orthorhombic Cd1 N6 Sn3 Zn2 (Pna2_1, orthorhombic)
functional: hybrid DFT (HSE06)
theoretical smallest direct gap: 1.18 eV
theoretical SOC-corrected band gap: 1.18 eV

tetragonal Al2 Au2 Sr1 (P4/nmm, tetragonal), (112) face
functional: DFT (r2SCAN)
NH3 adsorption energy ΔE_ads in the molecular state from r2SCAN: -0.82 eV

tetragonal Ga1 Ge4 Mn3 (P-4n2, tetragonal)
functional: DFT (r2SCAN)
volume: 15.3 Å^3/atom

monoclinic Mn1 N18 Ta35 (Cm, monoclinic)
functional: DFT (r2SCAN)
remark: the magnetic order is undecided
largest local moment: 3.42 μ_B
saturation magnetization: 0.06 T
magnitude of the spin polarization at the Fermi level: 9 %
E(lowest non-FM order) − E(FM): 4 meV per magnetic atom

NaSr4Cu2Si2Cl3 (R-3m)
functional: r2SCAN+rVV10
incompressibility: 38 GPa

rhombohedral scandium carbodiimide (R-3c, rhombohedral)
functional: hybrid DFT (HSE06)
theoretical smallest direct gap: 4.71 eV

orthorhombic Ac1 B6 C3 La2 Ni6 (Immm, orthorhombic), (310) face, non-spin-polarized
functional: DFT (r2SCAN)
workfunction: 3.40 eV

CoNi2 (P-3m1), (01-11) surface
functional: DFT (r2SCAN)
workfunction: 4.96 eV